a-SiO2 slab with 4.1 surface OH per nm², reaction MeSO3H → O3SMe* + H* (by O-H scission, opening one of the surface's Si-O bonds; MeSO3H = methanesulfonic acid), 1.45 nm² supercell, gas pressure 10 Pa by transition-state theory on ωB97M-V//r²SCAN+rVV10 (remark: r2SCAN+rVV10 missed its lab check on sticking probabilities; a lower path may exist; one patch of a glass that a learned potential made; the product can fall back, so it assumes a further step that takes 1 s; the slab has a lower form; with estimated vibrations) => log10 of net reaction events per site per second at 150 °C, disregarding competing reactions -4.5, log10 of net reaction events per site per second at 250 °C, disregarding competing reactions -4.9, log10 of net reaction events per site per second at 350 °C, disregarding competing reactions -6.7, log10 of net reaction events per site per second at 450 °C, disregarding competing reactions -8.0
H2O on CsCl-type RuSi(110) terminated by both Ru and Si by optB88-vdW//rev-vdW-DF2 (remark: the same calculation in rev-vdW-DF2 missed its lab check) => adsorption energy E_ads (negative = bound) -0.43 eV